Calculated properties

At the r²SCAN level, a neutral F vacancy in RbLiSnF6 (P312) (27-atom cell, from the pure elements) shows an energy of formation of 4.95 eV. According to LDA, a neutral Al monovacancy in Al3CoMg2 (P63/mmc) (36-atom supercell, referenced to the pure elements) (remark: doubtful: it includes the strain energy of another functional's geometry) has an energy of formation of 1.29 eV. At the HSE06 level, neutral Nb on the Sc site in ZnNbSc2 (P4/mmm) (32-atom supercell, referenced to the pure elements) (remark: doubtful: it includes the strain energy of another functional's geometry) shows an energy of formation of 0.54 eV. According to r2SCAN+SOC, neutral interstitial H in AgBa6N (R-3) (32-atom supercell, referenced to the pure elements) (remark: doubtful: it includes the strain energy of another functional's geometry) has an energy of formation of -0.79 eV. According to r²SCAN, neutral Pd on the Pt site in PdPtSc2 (Fm-3m) (32-atom supercell, referenced to the pure elements) has an energy of formation of 0.89 eV. At the r²SCAN level, neutral interstitial Li in BeSr2P2 (Cmc21) (30-atom supercell, referenced to the pure elements) shows an energy of formation of 0.17 eV. According to HSE06, a neutral native Te interstitial in ZnHg2CdTe4 (P1) (32-atom supercell, referenced to the pure elements) (remark: doubtful: it includes the strain energy of another functional's geometry) has an energy of formation of 1.63 eV. At the r²SCAN level, neutral La on the Ag site in Ga2AgLa2 (C2/m) (30-atom supercell, referenced to the pure elements) shows an energy of formation of 0.91 eV. According to WC, a neutral Sb monovacancy in PdLi2Sb (F-43m) (32-atom supercell, referenced to the pure elements) (remark: doubtful: it includes the strain energy of another functional's geometry) has an energy of formation of 2.36 eV. At the MACE-MPA-0 (machine-learned potential) level, a neutral Ga vacancy (4-fold site) in Ba2Ga3Al4Ge (P-4m2) (40-atom cell, from the pure elements) shows an energy of formation of 0.81 eV. According to SCAN+rVV10, a neutral Pb interstitial in Pb7SSe2Te4 (P1) (28-atom cell, from the pure elements) (remark: doubtful: it includes the strain energy of another functional's geometry) has an energy of formation of 2.25 eV. According to mBEEF, a neutral Ru-on-Al antisite (4-fold site) in RuPtAl4 (R-3m) (24-atom cell, from the pure elements) (remark: doubtful: it includes the strain energy of another functional's geometry) has an energy of formation of 2.15 eV. According to r²SCAN, neutral Au on the Ga site (site 3 of 3) in Ga4AgAu3Y2 (P-4m2) (30-atom supercell, referenced to the pure elements) has an energy of formation of 0.70 eV. According to r2SCAN+rVV10, neutral Se on the Pt site (site 3 of 3) in Pt3SnSe8 (P2/m) (24-atom supercell, referenced to the pure elements) has an energy of formation of 1.93 eV. According to SOGGA, a neutral La monovacancy in Ga4Au3La2Mg (P-4m2) (30-atom supercell, referenced to the pure elements) (remark: doubtful: it includes the strain energy of another functional's geometry) has an energy of formation of 4.37 eV. According to PBEsol, a neutral Ti monovacancy (site 4 of 4) in Al11NbTi4 (P4mm) (64-atom supercell, referenced to the pure elements) has an energy of formation of 2.03 eV. At the PBEsol level, a neutral Sr monovacancy in B1 SrS (32-atom cell, S-rich growth conditions) shows an energy of formation of 3.16 eV. At the PBEsol level, a neutral Cr vacancy in Ti3CrN4 (R-3m) (32-atom cell, from the pure elements) shows an energy of formation of 1.20 eV. According to MACE-MPA-0 (machine-learned potential), neutral Al on the Cu site (11-fold site) in Al2Cu3Ti (P63/mmc) (48-atom supercell, referenced to the pure elements) has an energy of formation of 0.35 eV. At the LDA level, a neutral native Sb interstitial in AlNb2Sb3 (P-4m2) (24-atom supercell, referenced to the pure elements) (remark: doubtful: it includes the strain energy of another functional's geometry) shows an energy of formation of 4.97 eV. According to r²SCAN, a neutral C vacancy in TiVInC (P63mc) (32-atom cell, from the pure elements) (remark: doubtful: the cells may be in different spin or electronic states, so their differences needn't come from the stated change) has an energy of formation of 3.16 eV. According to PBEsol, a neutral Sn-on-Si antisite (site 1 of 3) in Sn2Si3 (I-4m2) (30-atom cell, Si-rich) has an energy of formation of -0.36 eV. According to optB88-vdW, neutral In on the Sc site (site 4 of 4) in AlIn2Sc4N7 (Imm2) (28-atom supercell, referenced to the pure elements) (remark: doubtful: it includes the strain energy of another functional's geometry) has an energy of formation of 5.22 eV. At the r²SCAN level, neutral Hg on the Zn site (site 3 of 4) in Zn4HgCd3S8 (Pm) (32-atom supercell, referenced to the pure elements) shows an energy of formation of 1.37 eV.